Lu3V7WSiO24 (P1) was studied in HSE06 hybrid DFT, where its calculated minimum direct energy gap equals 2.61 eV, its theoretical density equals 5.98 g cm⁻³ and its formation energy with respect to competing phases equals 103 meV atom⁻¹.

Within HSE06 hybrid DFT, Cs2(S7O22)(SO3) (P1) is found to have a calculated minimum direct energy gap of 6.33 eV.

Within r2SCANh, K9Ti5ON9 (Ima2) is found to have a calculated minimum direct energy gap of 2.93 eV, a theoretical density of 2.72 g cm⁻³ and a formation energy with respect to competing phases of 2 meV atom⁻¹.

Within HSE06 hybrid DFT, FeSi6P4 (P1) is found to have a calculated minimum direct energy gap of 1.40 eV.